DFT results

Formula, Space group, Theory, Result
SeOF₂, Pca2₁, r2SCAN+SOC, hole-band spin splitting 0.00 meV; conduction-electron spin splitting 7 meV; conduction-band spin-splitting coefficient α 0.14 eV Å
LaLiK₂Br₆, P2₁/c, r2SCAN+SOC, hole-band spin splitting 0.00 meV; valence-band spin-splitting constant 0.00 eV Å; conduction-electron spin splitting 0.00 meV; conduction-band spin-splitting coefficient α 0.00 eV Å
AgYSe₂, R-3m, r2SCAN+SOC, hole-band spin splitting 0.00 meV; valence-band spin-splitting constant 0.00 eV Å; conduction-electron spin splitting 0.00 meV; conduction-band spin-splitting coefficient α 0.00 eV Å
Li5NIBr, Imm2, r2SCAN+SOC, hole-band spin splitting 3 meV; conduction-electron spin splitting 0.00 meV
CsRbNa2I4, P2/m, r2SCAN+SOC, hole-band spin splitting 0.00 meV; valence-band spin-splitting constant 0.00 eV Å; conduction-electron spin splitting 0.00 meV; conduction-band spin-splitting coefficient α 0.00 eV Å
Zn3BeO4, Pmn21, r2SCAN+SOC, hole-band spin splitting 0.00 meV; conduction-electron spin splitting 0.00 meV
Tl3La2AcTe6, C2/m, r2SCAN+SOC, hole-band spin splitting 0.00 meV; valence-band spin-splitting constant 0.00 eV Å; conduction-electron spin splitting 0.00 meV; conduction-band spin-splitting coefficient α 0.00 eV Å
GaLaO₃, I4/mcm, r2SCAN+SOC, hole-band spin splitting 0.00 meV; valence-band spin-splitting constant 0.00 eV Å; conduction-electron spin splitting 0.00 meV; conduction-band spin-splitting coefficient α 0.00 eV Å
Na2LiGaP2, Cmce, r2SCAN+SOC, hole-band spin splitting 0.00 meV; valence-band spin-splitting constant 0.00 eV Å; conduction-electron spin splitting 0.00 meV; conduction-band spin-splitting coefficient α 0.00 eV Å
Bi₃LaTe₆, P2₁/m, r2SCAN+SOC, hole-band spin splitting 0.00 meV; valence-band spin-splitting constant 0.00 eV Å; conduction-electron spin splitting 0.00 meV; conduction-band spin-splitting coefficient α 0.00 eV Å
Y₃TlRb₄O₈, R-3m, r2SCAN+SOC, hole-band spin splitting 0.00 meV; valence-band spin-splitting constant 0.00 eV Å; conduction-electron spin splitting 0.00 meV; conduction-band spin-splitting coefficient α 0.00 eV Å
SrLi₂SiTe₄, I-42m, r2SCAN+SOC, hole-band spin splitting 0.00 meV; valence-band spin-splitting constant 0.10 eV Å; conduction-electron spin splitting 0.00 meV; conduction-band spin-splitting coefficient α 0.05 eV Å
AuCuRb₂F₈, Immm, r2SCAN+SOC, hole-band spin splitting 0.00 meV; valence-band spin-splitting constant 0.00 eV Å; conduction-electron spin splitting 0.00 meV; conduction-band spin-splitting coefficient α 0.00 eV Å
Ca2H2(CN2), P-3m1, r2SCAN+SOC, hole-band spin splitting 0.00 meV; valence-band spin-splitting constant 0.00 eV Å; conduction-electron spin splitting 0.00 meV; conduction-band spin-splitting coefficient α 0.00 eV Å
C₁₁H₁₈O₃, P2₁, r2SCAN+SOC, hole-band spin splitting 0.00 meV; conduction-electron spin splitting 0.00 meV
perovskite CaRbH₃, -, r2SCAN+SOC, hole-band spin splitting 0.00 meV; valence-band spin-splitting constant 0.00 eV Å; conduction-electron spin splitting 0.00 meV; conduction-band spin-splitting coefficient α 0.00 eV Å
MoW₂S₆, P-6m2, r2SCAN+SOC, hole-band spin splitting 0.00 meV; conduction-electron spin splitting 3 meV
C₇H₈Br₂, P-1, r2SCAN+SOC, hole-band spin splitting 0.00 meV; valence-band spin-splitting constant 0.00 eV Å; conduction-electron spin splitting 0.00 meV; conduction-band spin-splitting coefficient α 0.00 eV Å
Sn2GeF8, C2/m, r2SCAN+SOC, hole-band spin splitting 0.00 meV; valence-band spin-splitting constant 0.00 eV Å; conduction-electron spin splitting 0.00 meV; conduction-band spin-splitting coefficient α 0.00 eV Å
C6H20N2S6, P2/c, r2SCAN+SOC, hole-band spin splitting 0.00 meV; valence-band spin-splitting constant 0.00 eV Å; conduction-electron spin splitting 0.00 meV; conduction-band spin-splitting coefficient α 0.00 eV Å
C6H17Cl3GeO2P2, P-1, r2SCAN+SOC, hole-band spin splitting 0.00 meV; valence-band spin-splitting constant 0.00 eV Å; conduction-electron spin splitting 0.00 meV; conduction-band spin-splitting coefficient α 0.00 eV Å
C₁₂H₁₄O₂, P-1, r2SCAN+SOC, hole-band spin splitting 0.00 meV; valence-band spin-splitting constant 0.00 eV Å; conduction-electron spin splitting 0.00 meV; conduction-band spin-splitting coefficient α 0.00 eV Å
NaCdAlF6, Pnma, r2SCAN+SOC, hole-band spin splitting 0.00 meV; valence-band spin-splitting constant 0.00 eV Å; conduction-electron spin splitting 0.00 meV; conduction-band spin-splitting coefficient α 0.00 eV Å
AcLuS₃, Cmcm, r2SCAN+SOC, hole-band spin splitting 0.00 meV; valence-band spin-splitting constant 0.00 eV Å; conduction-electron spin splitting 0.00 meV; conduction-band spin-splitting coefficient α 0.00 eV Å